First-principles data

formula, case, functional, remark, Bader charge of the reacting Ta atom at the transition state [e], Bader charge of the reacting Si atom at the transition state [e]
amorphous Ta2O5 with 4.7 OH/nm², "reaction Si(nPr)(OMe)3 → Si(nPr)(OMe)2* + OMe* (Si(nPr)(OMe)3 = trimethoxy(propyl)silane), 1.27 nm² supercell", r2SCAN+rVV10, one patch of a glass that a learned potential made; the slab has a lower form, 3.04, 3.21